boron nitride (BN), Si on the B site (SiB) in a sheet, 1/16 substitution; LDA; length of lattice vector a: 2.499 Å; thickness excluding van der Waals radii: 1.153 Å; avg. dopant–NN distance (3 neighbors): 1.705 Å; areal strain based on area per atom: 0.929 %
intermetallic Ta2WCo9 (R-3m), (0001) surface, d_slab = 6.1 Å; GGA-PBEsol; surface energy per unit area: 3.15 J m⁻²
PbCdSSe (R3m), (11-20) surface, 4.0 Å film; HSE06@PBE; conduction band minimum below the vacuum level: 3.17 eV
lithium aluminum hydride (LiAlH4) (P-43m), (110) surface, d_slab = 8.5 Å; PET-MAD-S 1.6 (machine-learned potential); surface energy per unit area: 0.24 J m⁻²